Calculations on InAlAsN [P3m1] with DFT-PBEsol (remark: doubtful: the cell and its end members may not have kept one structure) yield an energy relative to the composition-weighted average of InAlN₂ and InAlAs₂ in their P3m1 forms of 355.9 meV atom⁻¹.